crystal & space group & system & method & remark & result \\
\hline
zinc-blende SiC & - & Co$_{i}$, charge -1, no free-carrier scattering, 1e20 defects/cm³ & r2SCAN + T-matrix and Boltzmann transport & this method missed its lab check on dopants that give free carriers; the defect's scattering is probably a little low; may not be converged in the phonon mesh & lattice thermal conductivity at 300 K with a boundary scattering length of 20 nm 30.6 W/m·K; lattice thermal conductivity at 300 K with a boundary scattering length of 100 nm 67.3 W/m·K; lattice thermal conductivity at 300 K with a boundary scattering length of 1000 nm 111 W/m·K \\
H-covered GaN(0001)-2×2 with N adatoms & - & neutral P atom on N's site, 1.05 nm² cell & r2SCAN+rVV10 & this method missed its lab check & E$_{seg}$(L6→adatom), negative for favourable segregation -2.34 eV; E$_{seg}$(6→2), negative = favourable -3.17 eV; E(layer 4) − E(layer 6) -0.25 eV \\
amorphous In-Zn oxide (In:Zn = 2:1) & - & O atom (bonded to 4 In; 2.98 Å from the defect) at an O vacancy (charge 0; the missing O was bonded to 3 In; nearest metals In at 1.7 Å, In at 2.3 Å, In at 2.5 Å, In at 3.0 Å and In at 3.2 Å) & LAK on r2SCAN geometries & such values missed their lab check; a learned potential made the glass; the structure isn't a minimum in HSE06 & oxygen-17 quadrupolar coupling C_Q -2.39 MHz \\
amorphous oxide with a metal composition of In:Ga:Zn = 1:2:1 & - & Ga atom (neighbours O at 1.87, 1.87, 1.89, 2.01 and 2.16 Å; nearest metal Zn at 2.83 Å; 2.48 Å from the defect) at an O vacancy (charge +2; the missing O was bonded to 2 Ga and 1 Zn; nearest metals Ga at 2.5 Å, Zn at 2.7 Å, Ga at 2.7 Å, Ga at 2.9 Å and Ga at 3.1 Å) & r2SCAN ΔSCF & not checked against measurements; a learned potential made the glass; without the cell's charged background, about 0.2 eV higher per unit of positive charge & ΔBE(Ga 2p) relative to the Ga mean in the defect-free film 0.77 eV \\
Ti(N(CH3)2)3Cp adsorbed on Si-terminated C54-TiSi2(111) precovered with 7.7 CH3 per nm² & - & 1.82 nm² cell & r2SCAN+rVV10//rev-vdW-DF2 & the same calculation in rev-vdW-DF2 missed its lab check on clean surfaces; it binds differently on the clean surface & coverage-induced change in adsorption energy from the clean surface (positive if weaker) 0.63 eV \\
bare Ge(100) slab with p(2×2) dimer buckling & - & S atom (bonded to H and C, and to Ge of the surface) of intact adsorbed MeSH, coverage 0.78 per nm² & r2SCAN ΔSCF on r2SCAN+rVV10 geometries & its lab check passed, but had no case like this; less sure, as electrons probably drifted into a level that the hole pulls down & S 2p3/2 core ionization energy (relative to the vacuum level of the surface with no adsorbate, calibrated using one experimental peak) 169.05 eV \\
rutile TiO2 & P42/mnm & Os on Ti's site, charge -1, spin 1/2, about C2h symmetry, nucleus: Ti with 6 O at 1.93 to 2.03 Å, 3.58 Å from the atom with the most spin, mean of 4 alike & r2SCAN on HSE06 geometries & - & site spin magnetisation (Voronoi-cell integration) 0.012 electrons \\
unsupported 6-cation-layer (111) slab cleaved from ferroelectric o-HfO$_{2}$ (Pca21) & - & polar axis c, 1×2 cell, with 2 × (OH⁻ added on the positive face and H⁺ added on the negative face), doped with 2 La for Hf and 1 O vacancy per 90 Å² cell, dopants in the outermost cation layer at the polarization's negative face & r2SCAN+rVV10 & not checked against measurements; includes a lasting rearrangement of the host & mean CN_eff(La) 6.0; mean lanthanum bond length ⟨d⟩ 2.425 Å; average q$_{Bader}$(La) 2.19 e; smallest lanthanum–lanthanum spacing 7.18 Å; minimum La–oxygen vacancy separation 3.36 Å; mean change of the bond vectors well away from the dopants 0.00 Å \\
HF$_{2}$⁻ attack on a ScF$_{2}$(H$_{2}$O)-OSc(OH)$_{2}$(H$_{2}$O) cluster representing Sc$_{2}$O$_{3}$ with Sc–O bond rupture in aqueous medium & - & 3 further explicit waters, etchant at 1 mol/L, a path on which the metal first binds the new group & ωB97M-V/C-PCM//B3LYP-D4 & this method missed its lab check; the metal has fewer neighbors than in many solids, so may react far more easily than its film; the metal may hold too few waters; ωB97M-V's barriers on metals are below measured ones; forms with a further bridge, which can be much lower, were left out & overall free-energy barrier ΔG‡ (25 °C, largest climb from the reactants or any earlier minimum) 46.1 kJ mol⁻¹; common logarithm of the transition-state theory (TST) rate per bond per second in 1 molar etchant at 25 °C 4.7 \\
reaction Cu(dmap)2* + H* → Cu(dmap)* + Hdmap* on Al-terminated θ-CuAl2(001) precovered with 16.4 H per nm² & - & 1.83 nm² cell, Hdmap: 1-dimethylamino-2-propanol, dmap: 1-dimethylamino-2-propoxide & rev-vdW-DF2 & the barrier may be far too high, as the path may not begin at the reactant's lowest pose; the surface itself rearranges; the layer rearranges into a higher form than its reference, and a lower one may exist; may include a further rebuilding of the surface & Cu-O bond length in the transition state (breaking bond) 3.07 Å; transition-state O–H distance for the bond being formed 1.20 Å; abs(ν$_{imag}$) at the TS, rigid slab 1091 cm^-1; net QTAIM charge on the adsorbate in the transition state -1.44 e; ΔZPE‡ (forward) -0.06 eV \\
the reaction Si3H8* → SiH3SiH2* + SiH3* on Ni/Si-terminated NiSi(111) precovered with 2.6 PF3 per nm² & - & 1.16 nm² cell & r2SCAN+rVV10//rev-vdW-DF2 & not checked against measurements; an adsorbed state may be short-lived & reaction energy relative to isolated adsorbed species, without coadsorbate interactions -1.57 eV \\
protolytic elimination of HF from SiF$_{3}$OH + H$_{2}$O to form SiF$_{2}$(OH)$_{2}$ in the gas phase & - & - & PBE0-D3(BJ)//ωB97X-D3(BJ) & - & enthalpy of reaction at 298 K 31.8 kJ mol⁻¹ \\
beta-Ga$_{2}$O$_{3}$ & - & C$_{O}$-Mg$_{Ga}$ pair, charge +2, spin 1/2, on the O site with 3 Ga at a mean 1.91 Å and the Ga site with 6 O at a mean 2.00 Å, about C1 symmetry, nucleus: Ga with 4 O at 1.79 to 1.94 Å, 2.67 Å from the atom with the most spin & PBEsol on HSE06 geometries & the isotropic part lacks core polarization & isotropic hf interaction constant a of ⁶⁹Ga 82.1 MHz; ⁶⁹Ga anisotropic hyperfine parameter b (A∥ = a + 2b) 5.42 MHz \\
zinc-blende InP & F-43m & Y migration by the vacancy mechanism, path: the lowest for long-range travel, on In's site, paired with a vacancy of In, charge -3 & HSE06 hybrid DFT & - & E$_{mig}$ 1.81 eV \\
thermal ALD of RuAl on Al/Ru-terminated RuAl(110) from RuH2(PF3)4, then Al(CH3)3 & - & doses: 10 Pa for 2 s then 100 Pa for 10 s, with 5 s purges & a mean-field microkinetic model on optB88-vdW//rev-vdW-DF2 (worse than guessing on published processes) & this model missed its lab check; growth from the precursor alone may be false; no growth of RuAl, with solid C favoured; that may be false, as this functional puts deposition too far uphill; the precursor alone deposits more if its residues can form a compound & net Al GPC at 300 °C 0.00 atoms/nm²; net Ru GPC at 300 °C 0.00 atoms/nm²; net Al GPC at 400 °C 0.00 atoms/nm²; net Ru GPC at 400 °C 0.00 atoms/nm² \\
the reaction CH3CH2I* → C2H5* + I* on Mo(110) precovered with 2.3 (Cp) per nm² & - & 1.75 nm² cell & rev-vdW-DF2 & this method missed its lab check on clean surfaces' barriers & activation barrier relative to the adsorbed reactant 0.27 eV; activation energy of the reverse reaction from the separately adsorbed products 2.41 eV \\
rearranged model of OH-containing a-SiO$_{2}$ with HF adsorbed at an areal density of 1.4 nm⁻² & - & reaction HF(g) → HF(surface, split or whole), 1.45 nm² cell & r2SCAN+rVV10 & not checked against measurements; a rebuilt layer, which a real surface needn't reach; one patch of a glass that a learned potential made & average reaction energy from zero to this coverage -1.23 eV; mean energy change of the reaction on going from 0.7 nm⁻² to this coverage -1.25 eV \\
gaseous PdF(hfac) & - & name: fluoro(hexafluoroacetylacetonato)palladium & r2SCAN-D4//ωB97X-D3(BJ) & not checked against measurements; this method's vertical and adiabatic electronic energies are in an impossible order, so at least one is poor & ionisation energy (vertical) 9.57 eV; adiabatic ionization energy (AIE) 9.64 eV \\
amorphous In-Ga-Zn oxide (In:Ga:Zn = 1:1:4) & - & O atom (neighbours Zn at 1.84 Å (which has 3 O), Zn at 1.96 Å (5 O), In at 2.13 Å (5 O)), defect-free, quenched sample 5, 1 eV broadening, energy scale calibrated to ZnO's measured peak & r2SCAN with a full core hole & not checked against measurements; a learned potential made the glass & O K-edge absorption cross section at the 1st of 3 peaks 1.06 Mb; O K-edge XAS intensity at the top of peak 2 of 3 (as a cross section) 0.70 Mb; maximum cross-section of the 3rd of 3 peaks in the O K-edge absorption spectrum 0.38 Mb \\
pristine Ni(111) & - & ordered monolayer of the phosphonic acid C12H24F3O3P (R-PO(OH)2 → RPO3H* + ½ H2, R = 12,12,12-trifluorododecyl), 4.81 molecules per nm², 1 per cell & rev-vdW-DF2 & this kind of calculation missed its lab check & height of the monolayer's topmost atom above that of the uncoated surface, excluding hydrogen atoms 18.2 Å \\
additional niobium atom in the amorphous Si$_{3}$N$_{4}$ matrix & - & charge +3, mean over cells' lowest sites & r2SCAN meta-GGA & this method missed its lab check; a learned potential made the glass; the guest binds to a flaw of the glass in some cells & distance between Nb and the closest atom 1.99 Å \\
amorphous ternary oxide containing indium and zinc in a mole ratio of 1 to 3 & - & O atom (of a hydroxyl; neighbours Zn at 2.06 Å (which has 4 O), Zn at 2.07 Å (4 O), Zn at 2.12 Å (4 O); H at 0.972 Å; 0.97 Å from the defect) at interstitial H (charge +1; as a hydroxyl; nearest metals Zn at 2.3 Å, Zn at 2.4 Å, Zn at 2.5 Å, Zn at 2.8 Å and In at 3.3 Å) & HSE06 ΔSCF on r2SCAN geometries & a learned potential made the glass; includes a lasting rearrangement of the glass; without the cell's charged background, about 0.2 eV higher per unit of positive charge & ΔBE(O 1s) relative to the O mean in the defect-free film 1.41 eV \\
O vacancy with added NH near the interface of Al2SiO5 on GaN(0001) & - & 0.8 Å into the amorphous Al2SiO5 from interface 1, the Ga face, (0001), of GaN against Al2SiO5 & r2SCAN meta-GGA & one site in one model; this method missed its lab check & N–H separation at charge state 0 1.021 Å; harmonic ν(N-H) at charge state 0 3429 cm^-1; fundamental N-H stretch frequency (anharmonic), charge state 0 3280 cm^-1; harmonic ν(N-D) at q = 0 2505 cm^-1; anharmonic N-D stretching frequency, charge state 0 2425 cm^-1 \\
bulk Si (Fd-3m) containing Be_Si defects at a site fraction of 1.56% (7.7×10²⁰ cm⁻³) & - & periodic array of neutral dopants, at the undoped r2SCAN lattice, no spin-orbit coupling & LAK on r2SCAN geometries & not checked against measurements & number of free holes contributed by each dopant atom 2 \\
diamond (C) & - & Ge$_{C}$-S$_{C}$ pair, charge -1, spin 1/2, about Cs symmetry, nucleus: S with 3 C at 1.71 to 1.97 Å and 1 Ge at 1.98 Å, part of the defect, 1.97 Å from the atom with the most spin & PBEsol on HSE06 geometries & the isotropic part lacks core polarization & ³³S hfcc a$_{iso}$ 92.5 MHz; uniaxial hyperfine constant (A∥ − a)/2 of sulfur-33 22.8 MHz \\
hydroxylated α-Al$_{2}$O$_{3}$(0001) surface with 15.3 bridging OH groups per nm² & - & Cl atom (in Cl5Ga2; bonded to Ga; accepting an H bond from O; Cl-Ga 2.18 Å; one of 2 alike) of the adsorbed product of the step O-H* + Ga2Cl6 → O-Ga2Cl5* + HCl, coverage 0.73 per nm² & PBEsol ΔSCF on r2SCAN+rVV10 geometries & its lab check passed, but had no case like this; the product may have lower forms & Cl 2p3/2 core ionization energy (relative to the vacuum level of the surface with no adsorbate, calibrated using one experimental peak) 202.93 eV \\
gaseous cyclohexene & - & C atom (bonded to H and 2 C; one of 2 alike), isolated molecule & all-electron r2SCAN ΔSCF on r2SCAN+rVV10 geometries & - & C 1s chemical shift referenced to the carbon atom bonded to 4 H in the free CH$_{4}$ molecule -0.86 eV \\
HfO2 & Pca21 & Ta on Hf's site next to interstitial H, charge -3, C1 symmetry, local vibrational mode: the highest of 3 & r2SCAN meta-GGA & - & Δω$_{harm}$ (H→D at the defect) -555.1 cm^-1; harmonic H/D frequency ratio with the defect's H replaced by D 1.407 \\
initially bare tetragonal SrTiO3(001), SrO-ended, after replacing 5.0 O per nm² by 2 Br each & - & 1.21 nm² cell & r2SCAN+rVV10 & a rebuilt layer, which a real surface needn't reach; from a provisional projection & average Sr-O back-bond ICOHP before surface modification (bonds that stay intact, surface Sr that receives 4 added Br) -0.60 eV; back-bond strength as mean ICOHP after modification, intact Sr–O bonds of surface Sr bonded to 4 added Br -0.66 eV \\
AlTiN$_{2}$ & I4$_{1}$/amd, tetragonal & Re$_{i}$, an ordered alloy & optB86b-vdW on r2SCAN geometries & not checked against measurements & Re defect formation energy (reference: elemental bulk Re) 10.82 eV \\
HCOO adsorbed on Ru(10-15) precovered with 1.2 chd per nm² & - & 1.69 nm² cell, chd: 1,3-cyclohexadiene & rev-vdW-DF2 & - & shortest interfacial O–Ru bond, adsorbate O to surface Ru 2.09 Å; intra-adsorbate O–C bond length 1.27 Å; intra-adsorbate C–H bond length 1.11 Å \\
Ir(cyclo[CH2CH2CHCHCH2CHCHCH])(EtCp) adsorbed on Ir(100) & - & - & rev-vdW-DF2 & an adsorbate's ring lies on the surface, and has nearly left its metal & nearest-neighbor distance from adsorbate Ir to surface Ir 2.57 Å; shortest interfacial C–Ir bond, adsorbate C to surface Ir 2.12 Å; r$_{max}$(C–C), adsorbate-internal bonds 1.54 Å; largest Ir-C bond length inside the adsorbate 2.20 Å \\